Calculations on C6H6N2O2Te (P-1) with AK13 yield a hole mass (harmonic mean over directions) of 3.150 m_e.
Calculations on NO2 (nitrogen dioxide) (#2) with HSE06+D3 (remark: doubtful) yield a hole mass (harmonic mean over directions) of 1.611 m_e.
Calculations on Cl (chlorine) (#64) (pressurized to 3 GPa) with TASK (remark: doubtful) yield a hole mass (harmonic mean over directions) of 1.314 m_e.
With rVV10, we obtain for C16H4Cl4N4 (#2) (pressurized to 1.5 GPa) (remark: doubtful) a hole mass (harmonic mean over directions) of 1.408 m_e.
Calculations on PdSiS2Te (#12) with r2SCAN+rVV10 (remark: doubtful) yield a hole mass (harmonic mean over directions) of 6.445 m_e.
With DFT (LDA), we obtain for BiSnCsBr6 (#163) a hole mass (harmonic mean over directions) of 7.984 m_e.
Calculations on TlAt (thallium astatide) (#225) with LAK yield a hole mass (harmonic mean over directions) of 0.420 m_e.
With DFT (r2SCAN), we obtain for WO3 (P-421m) (remark: doubtful) a hole mass (harmonic mean over directions) of 1.662 m_e.
Calculations on AgAlO2 (silver aluminate) (#194) with DFT-PBEsol (remark: doubtful: two programs disagree under PBEsol) yield a hole mass (harmonic mean over directions) of 3.545 m_e.
With DFT-PBEsol, we obtain for Zn3SSeTe (#44) (uniaxially strained by +1.5% along [010]) a hole mass (harmonic mean over directions) of 0.233 m_e, an energy relative to the unstrained cell of 1.128 meV/atom and a uniaxial stress, positive in tension of 1.132 GPa.
With DFT-PBEsol, we obtain for ZrAlAgSe4 (#82) (remark: doubtful) a hole mass (harmonic mean over directions) of 0.947 m_e.
Calculations on CaOF (C2/m) (+1.2% biaxial strain in the (001) plane) with DFT-PBEsol (remark: doubtful) yield a hole mass (harmonic mean over directions) of 7.641 m_e.
Calculations on SnPb2SrTe3S (#6) (uniaxially strained by -2% along [100]) with DFT-PBEsol yield a hole mass (harmonic mean over directions) of 0.117 m_e, an energy relative to the unstrained cell of 1.414 meV/atom and a uniaxial stress, positive in tension of -0.688 GPa.
Calculations on C16H24B2P2 (P-1) (at 2 GPa) with mBEEF yield a hole mass (harmonic mean over directions) of 1.773 m_e.
Calculations on Zn3CdGa2N2O4 (P1) with GLLB-SC yield a hole mass (harmonic mean over directions) of 0.706 m_e.
With TASK, we obtain for Pt2HfS2Se4 (#8) a hole mass (harmonic mean over directions) of 1.280 m_e.
With DFT (r2SCAN), we obtain for AuAgSrSiTe3Se (#1) a hole mass (harmonic mean over directions) of 0.314 m_e.
Calculations on MgNbVO6 (Cm) with DFT (r2SCAN) yield a hole mass (harmonic mean over directions) of 2.064 m_e.
With DFT-PBEsol, we obtain for Pb2LiCuS2F2 (P-4m2) (remark: doubtful) a hole mass (harmonic mean over directions) of 1.201 m_e.
Calculations on Ga7InSe7S (#156) (pressurized to 1.5 GPa) with DFT (LDA) yield a hole mass (harmonic mean over directions) of 0.191 m_e.
Calculations on FrKMnF5 (Pmmm) with DFT-PBEsol (remark: doubtful) yield a hole mass (harmonic mean over directions) of 2.052 m_e.
With DFT-PBEsol, we obtain for Rb4O8ICl3 (#44) (uniaxially strained by -2% along [010]) a hole mass (harmonic mean over directions) of 1.655 m_e, an energy relative to the unstrained cell of 0.831 meV/atom and a uniaxial stress, positive in tension of -0.524 GPa.
Calculations on Al2Ga2NSb3 (#5) with DFT (r2SCAN) (remark: doubtful: the gap is so narrow that the bands may be inverted) yield a hole mass (harmonic mean over directions) of 0.685 m_e.
Calculations on MnGeF6 (#2) with PBEsol+U (remark: doubtful) yield a hole mass (harmonic mean over directions) of 3.123 m_e.